Q: What does LDA give for CsRbNiBi2 [Cmcm] (remark: doubtful: it includes the strain energy of another functional's geometry)?
A: The enthalpy of mixing ΔH_mix from the Cmcm end members Cs2NiBi2 and Rb2NiBi2 is -9.861 meV atom⁻¹.